LAK run on α-OSn (P4/nmm) finished: N(E) within ~0.4 eV of E_F = 0.029 states/eV per atom
DFT (LDA) run on C2TiV (R-3m) finished: N(E) within ~0.4 eV of E_F = 0.397 states/eV per atom
DFT-PBE run on HfSe4Ta, Cl-on-Se substitution (Cl_Se) (next to 1 Hf and 2 Ta) in a sheet, 6.25% Cl finished: N(E) within ~0.4 eV of E_F = 0.323 states/eV per atom
DFT-r2SCAN run on ThCr2Si2-type BaP2Zn2, Se-on-P substitution (Se_P), 1 in 10 finished: N(E) within ~0.4 eV of E_F = 0.138 states/eV per atom
PBE+D3(BJ) run on B1 InN, neutral N vacancy (V_N), 32-atom cell finished: N(E) within ~0.4 eV of E_F = 0.088 states/eV per atom
r2SCAN+rVV10 run on GeHfSi3Ti (Cm), Mo-on-Ti substitution (Mo_Ti) (site 1 of 2), 1 in 4 finished: N(E) within ~0.4 eV of E_F = 0.350 states/eV per atom
DFT-r2SCAN run on S4VW (P-6m2), neutral W vacancy (Vac_W), 24-atom cell finished: N(E) within ~0.4 eV of E_F = 0.392 states/eV per atom, spin polarization near the Fermi level = -8.83 %, net spin magnetization integrated over the cell = 4.871 μB, largest atomic spin magnetic moment = 0.860 μB
PBE+D3(BJ) run on HfNbS4 (P-3m1), neutral S vacancy (next to 3 Hf), 24-atom cell finished: N(E) within ~0.4 eV of E_F = 0.518 states/eV per atom
DFT (LDA) run on Al2AsP (R-3m), neutral Al antisite on the P site (Al_P), 52-atom cell finished: N(E) within ~0.4 eV of E_F = 0.304 states/eV per atom
DFT-r2SCAN run on NbO4V (I4_1md) finished: N(E) within ~0.4 eV of E_F = 0.197 states/eV per atom, spin polarization near the Fermi level = 95.19 %, largest atomic spin magnetic moment = 1.401 μB
DFT-PBEsol run on Mo3N4Ti (P6_3/mmc), neutral N vacancy (V_N) (next to 6 Mo), 32-atom cell finished: N(E) within ~0.4 eV of E_F = 0.444 states/eV per atom
revPBE run on MoReS4, Bi-on-Re substitution (Bi_Re) in a sheet, under +1.6% of biaxial strain in its plane, 25% Bi finished: N(E) within ~0.4 eV of E_F = 0.169 states/eV per atom